Compound  Method  Remark  Reaction energy at infinite separation of the adsorbed species [eV]
reaction CH₃O(a) → CH₃(a) + O(a) on IrSi(011), Si termination, b < a < c axis convention  RPBE//rev-vdW-DF2  not checked against measurements  0.18